Task: estimate the r2SCAN result for a (001) film of EuVO4 (about 11 Å thick, with Se for the outermost O) (remark: doubtful: the cell isn't fully relaxed).
Answer: magnetic moment 1.17 Bohr magnetons per atom

Task: estimate the r2SCAN result for TaCo3 (I4/mmm).
Answer: magnetic moment 0.74 Bohr magnetons per atom

Q: What does HSE06 give for a slab model of the (001) surface of Ni$_{4}$ZnO$_{5}$ (t$_{film}$ ≈ 7 Å, surface ∥ parent {110}_cubic) (remark: not the ground state)?
A: The magnetic moment is 0.80 Bohr magnetons per atom.

Task: estimate the TM result for Co$_{4}$ZnSi$_{3}$ (R3).
Answer: magnetic moment 0.26 Bohr magnetons per atom

Q: What does HSE06 give for a (100)-oriented perovskite gadolinium nickelate surface (Pnma) (5.5 Å slab)?
A: The magnetic moment is 1.60 Bohr magnetons per atom.

Q: What does HISS give for TaFePt$_{2}$ (I4/mmm)?
A: The magnetic moment is 0.71 Bohr magnetons per atom.

Task: estimate the r2SCAN result for the (100) surface of Co7Cu (Imm2) (4.9 Å film).
Answer: magnetic moment 1.65 Bohr magnetons per atom

Q: What does PBEsol give for a (11$\bar{2}$0)-oriented FeCo$_{3}$Ni$_{3}$ surface (R3m) (4.9 Å slab)?
A: The magnetic moment is 1.45 Bohr magnetons per atom.

Task: estimate the PBEsol result for a slab model of the (110) surface of WRh (~8 Å thick ({100} of the parent cubic lattice), outermost Rh replaced by Co).
Answer: magnetic moment 0.16 Bohr magnetons per atom

Q: What does r2SCAN+rVV10 give for a (110)-oriented FeZn surface (P4/mmm) (5.4 Å slab)?
A: The magnetic moment is 1.30 Bohr magnetons per atom.

Task: estimate the r2SCAN result for a (010)-oriented FeCo$_{2}$B surface (Pnma) (6.5 Å slab).
Answer: magnetic moment 1.48 Bohr magnetons per atom

Q: What does BEEF-vdW give for RuRhCo (I4mm) (remark: doubtful)?
A: The magnetic moment is 0.34 Bohr magnetons per atom.

Task: estimate the vdW-DF2 result for FeGa$_{4}$In (I4/mcm).
Answer: magnetic moment 0.29 Bohr magnetons per atom

Task: estimate the PBEsol result for HfVO$_{4}$ (Pmmm).
Answer: magnetic moment 0.17 Bohr magnetons per atom

Task: estimate the HSE06 result for a (11$\bar{2}$0)-oriented LiCrSe$_{2}$ surface (P$\bar{3}$m1) (10.9 Å slab).
Answer: magnetic moment 0.75 Bohr magnetons per atom

Task: estimate the r2SCAN result for a (11$\bar{2}$0)-oriented MgCo$_{4}$Ga$_{3}$ surface (R$\bar{3}$m) (6.1 Å slab).
Answer: magnetic moment 0.61 Bohr magnetons per atom